{"formula": "Cs3As2Cl9", "sg": "No. 164", "case": "cesium-site barium (BaCs) (site 2 of 2), 1-in-6 replacement", "xc": "DFT-LDA", "remark": "doubtful: it includes the strain energy of another functional's geometry", "ΔE_sub [eV]": -0.16}
{"formula": "(100) UCuSb2 surface", "sg": "No. 129", "case": "6.4-Å-thick slab", "xc": "r2SCAN meta-GGA", "electron work function [eV]": 4.16}
{"formula": "Te4O9", "sg": "No. 148", "case": "tellurium-site germanium (GeTe) (6-fold site), 1-in-8 replacement", "xc": "HSE06 hybrid DFT", "remark": "doubtful: the moment doesn't fit the electron count, so bands are partly filled on this k-mesh", "calculated largest energy gap near the Fermi level [eV]": 3.060, "calculated ε(lowest unoccupied) − ε(highest occupied) [eV]": 0.000, "cell spin magnetic moment [Bohr magnetons]": 1, "maximum local spin moment [Bohr magnetons]": 0.114}
{"formula": "Sc3In2Al", "sg": "No. 123", "case": "indium-site cadmium (CdIn), 1-in-8 replacement", "xc": "mBEEF", "DOS within ~0.4 eV of EF [states/eV per atom]": 0.746}
{"formula": "PdNi2Au3Sn6", "sg": "P-3m1", "xc": "DFT (PBEsol)", "E_form [eV per atom]": -0.32}
{"formula": "MgCu3Zn9", "sg": "No. 2", "case": "neutral vacancy on the copper sublattice (VCu) (next to 10 Zn), supercell size: 26 atoms", "xc": "GAM", "DOS within ~0.4 eV of EF [states/eV per atom]": 0.249}
{"formula": "chalcopyrite zinc germanium arsenide", "experiment": "transverse speed of sound 2.73 km/s, Debye temperature 263 K (from elastic constants)", "xc": "r2SCAN meta-GGA", "elastic stiffness coefficient c44 [GPa]": 57.80, "Poisson's ratio (Voigt–Reuss–Hill average)": 0.240, "longitudinal sound speed in the polycrystalline material [km s⁻¹]": 4.955, "transverse acoustic velocity vT in polycrystalline form [km s⁻¹]": 2.897, "elastic Debye temperature θD [K]": 339.0}
{"formula": "CrPd3Au2", "sg": "No. 10", "case": "palladium-site silver (AgPd) (next to 6 Au, 2 Cr and 4 Pd), 1-in-12 replacement", "xc": "vdW-DF2", "remark": "doubtful: it includes the strain energy of another functional's geometry", "ΔE_sub [eV]": 0.11}
{"formula": "AcCN2F", "sg": "P21/m", "xc": "HSE06 hybrid DFT", "calculated largest energy gap near the Fermi level [eV]": 4.715, "calculated ε(lowest unoccupied) − ε(highest occupied) [eV]": 4.715}
{"formula": "(11-20) Y2CF2 surface", "sg": "No. 164", "case": "10.9-Å-thick slab", "xc": "HSE03+SOC", "ionisation energy [eV]": 3.29}
{"formula": "Hf3Zn3N", "sg": "No. 227", "case": "zinc-site aluminum (AlZn) (12-fold site), 1-in-12 replacement", "xc": "AM05", "remark": "doubtful: it includes the strain energy of another functional's geometry", "ΔE_sub [eV]": -0.31}
{"formula": "(001) VPt4Pd2 surface", "sg": "No. 12", "case": "12.2-Å-thick slab", "xc": "rMS-RPBEl", "DOS within ~0.2 eV of EF [states/eV per atom]": 1.201}
{"formula": "(11-20) Ba6NiCu surface", "sg": "No. 163", "case": "7.6-Å-thick slab", "xc": "BLYP", "calculated band gap Eg [eV]": 0.00}
{"formula": "BaRh2GeP", "case": "slab cut parallel to the (100) plane, t ≈ 8 Å, outermost Rh atoms replaced with Co", "xc": "HSE06 hybrid DFT", "calculated band gap Eg [eV]": 0.00}
{"formula": "hexagonal tungsten trioxide", "sg": "No. 191", "case": "oxygen-site silicon (SiO) (site 1 of 2), 11.1% Si-doped", "xc": "DFT (PBEsol)", "lattice parameter a [angstrom]": 7.461, "lattice parameter c [angstrom]": 3.767, "per-atom volume change ΔV/V0 [%]": 0.829}
{"formula": "HfZrTiS6", "sg": "No. 156", "case": "sulfur-site selenium (SeS) (site 6 of 6), 1-in-24 replacement", "xc": "r²SCAN0", "calculated largest energy gap near the Fermi level [eV]": 2.078, "calculated ε(lowest unoccupied) − ε(highest occupied) [eV]": 2.078}
{"formula": "NiPdSi2", "sg": "P4mm", "xc": "r2SCAN meta-GGA", "V/N [A^3/atom]": 12.8}
{"formula": "orthorhombic CsO4I", "sg": "Pnma", "case": "(001) surface, 7.2 Å film", "xc": "r²SCAN+rVV10", "calculated min. direct gap [eV]": 3.471}
{"formula": "NbAu2", "sg": "P6/mmm", "case": "(10-10) surface, 16.0 Å film", "xc": "DFT-LDA", "electron work function [eV]": 5.63}
{"formula": "Ti2Mn2Ir2AlGe", "sg": "No. 115", "xc": "DFT (PBEsol)", "DOS within ~0.4 eV of EF [states/eV per atom]": 0.784, "spin polarisation in the vicinity of the Fermi level [%]": -36.37, "maximum local spin moment [Bohr magnetons]": 0.419}
{"formula": "Sc3SnCN", "sg": "No. 164", "xc": "mBEEF", "DOS within ~0.4 eV of EF [states/eV per atom]": 0.344}
{"formula": "MgCu3Ga2", "sg": "No. 194", "xc": "HISS", "calculated band gap Eg [eV]": 0.00}
{"formula": "ordered AlP0.25As0.75", "sg": "No. 6", "case": "neutral vacancy on the arsenic sublattice (VAs) (site 3 of 3), 32-atom supercell, referenced to the pure elements", "xc": "MACE-MPA-0 (machine-learned potential)", "defect formation enthalpy ΔHf [eV]": 3.53}
{"formula": "zinc germanate", "sg": "No. 148", "case": "germanium-site bismuth (BiGe), 1-in-6 replacement", "xc": "r2SCAN meta-GGA", "cell spin magnetic moment [Bohr magnetons]": 1, "maximum local spin moment [Bohr magnetons]": 0.291}